DFT results

Formula & Symmetry & Theory & Remark & Result \\
\hline
YPt2Sn & Fm-3m, No. 225 & r2SCAN & - & energy of formation -0.92 eV per atom \\
NaSb3O8 & R-3, No. 148 & r2SCAN & - & density 6.43 g/cm³; energy above competing phases 63 meV/atom; cohesive energy 4.16 eV/atom \\
Nd2InGe2 & P4/mbm & r2SCAN & 4f moments left out & net moment 0.00 μB per atom \\
LiAgO2 & P4_2/mmc, No. 131 & r2SCAN & - & density 5.28 g/cm³; cohesive energy 3.43 eV/atom \\
MnCuGe & F-43m, No. 216 & r2SCAN & - & density 6.74 g/cm³; cohesive energy 3.75 eV/atom; states at Fermi level 0.221 per eV per atom \\
TaNiB & P-62m, No. 189 & r2SCAN & - & shear modulus 148.4 GPa; Young's modulus 380 GPa \\
HgZnGeS4 & I-4, No. 82 & PBEsol & - & energy of formation -0.43 eV per atom \\
Ba2CrNpO6 & Fm-3m, No. 225 & PBEsol & - & largest atomic moment 2.13 μB; magnetisation 0.00 T; size of the spin polarisation at Fermi level 0.0 %; lead of parallel spins over the best other order -28 meV per magnetic atom \\